DFT results

BaFe2Al9 [P6/mmm], substitutional Mn impurity at the Fe site (MnFe), 25% Mn-doped
functional: GGA-PBEsol
lattice constant a: 7.976 Å
lattice constant c: 3.888 Å
average nearest-neighbor distance at the 9-coordinate dopant site: 2.470 Å
per-atom volume change ΔV/V_0: 0.726 %

double perovskite Pb2CoTeO6 [C2/m], substitutional Ga impurity at the Co site (GaCo), substitution level 1/4
functional: r²SCAN
lattice constant a: 9.778 Å
lattice constant b: 5.661 Å
lattice constant c: 5.721 Å
average nearest-neighbor distance at the 6-coordinate dopant site: 2.029 Å
per-atom volume change ΔV/V_0: -0.012 %